1. TiRuNiAl (F-43m), Cu at the Ni position (CuNi), 1 in 8: HSE06 hybrid DFT substitution energy E_sub 0.79 eV
2. MgRu6As4 (P-6m2), Fe at the Ru position (FeRu) (4-fold site), 1 in 18: vdW-DF-cx (remark: doubtful: it includes the strain energy of another functional's geometry) substitution energy E_sub 0.18 eV
3. ordered Cd0.5Hg0.5S0.5Se0.5 (Cm), Bi at the S position (BiS) (site 1 of 4), 1 in 8: SOGGA (remark: doubtful: it includes the strain energy of another functional's geometry) substitution energy E_sub 1.99 eV
4. TlInTiF6 (Cm), S substituting for F (site 3 of 4), 1 in 24: DFT (PBEsol) substitution energy E_sub 4.06 eV
5. TaMo3S6Se2 (P-6m2), Cl at the Se position (ClSe), 1 in 8: optB88-vdW (remark: doubtful: it includes the strain energy of another functional's geometry) substitution energy E_sub -1.44 eV
6. platinum sesquisulfide (C2/m), B at the S position (BS) (site 3 of 3), 1 in 18: r2SCAN meta-GGA (remark: doubtful: it includes the strain energy of another functional's geometry) substitution energy E_sub 0.85 eV
7. GaB4P5 (Imm2), Al substituting for B (site 1 of 2), 1 in 12: HSE06 hybrid DFT substitution energy E_sub 0.41 eV
8. Pd2NiAg3Sn2 (Pm), Au at the Pd position (AuPd) (site 2 of 2), 1 in 8: DFT (PBEsol) substitution energy E_sub 0.50 eV
9. ordered Sn0.25Ge0.3125Si0.4375 (P3m1), Pb at the Si position (PbSi) (site 5 of 7), 1 in 21: SOGGA (remark: doubtful: it includes the strain energy of another functional's geometry) substitution energy E_sub 0.51 eV
10. bixbyite In2O3 (Ia-3), Ti substituting for In (site 1 of 2), 1 in 16: r2SCAN meta-GGA substitution energy E_sub -3.17 eV
11. LiNbO3-type ZnTiO3 (R3c), Pt substituting for Zn, 1 in 8: r2SCAN meta-GGA substitution energy E_sub 4.32 eV
12. germanium (P-3m1), substitutional Ti atom (TiGe), 1 in 36: r2SCAN+rVV10 (remark: doubtful) substitution energy E_sub 1.25 eV